According to MACE-MPA-0 (machine-learned potential), NiCr₂Se₄ (space group Fd-3m) has a volume of 19.4 Å³/atom. According to LDA, CoNi₄Si₁₀ (space group I4/m) (at 2.5 GPa) has a volume of 12.4 Å³/atom.